CaAgAu2Ga in I-4m2, 197Au Mössbauer spectrum by DFT-r2SCAN → quadrupole splitting ΔEQ of Au -2.75 mm/s, zz component of the Au electric-field-gradient tensor in its principal axis system -25.9 ×10²¹ V/m², asymmetry parameter of the electric field gradient at Au 0.14
orthorhombic calcium palladium oxide Ca₂PdO₄ in Pbam, No. 55, Caᵢ, in equilibrium with the competing phases the host would decompose into by r2SCAN with HSE06 band edges (remark: further charges may be stable) → ΔEf(q = +2) with the Fermi energy at the VBM 1.79 eV